GGA-PBEsol run on tetragonal LaFeGa5 (P4/mmm), on the lattice of UFeGa5 finished: density of electronic states g(E) within roughly 0.2 eV on either side of the Fermi level = 0.468 states/eV per atom
OFR2 run on orthorhombic Ca2HfZr3Ir4 (C222) (remark: doubtful: it includes the strain energy of another functional's geometry) finished: formation energy = -0.75 eV/atom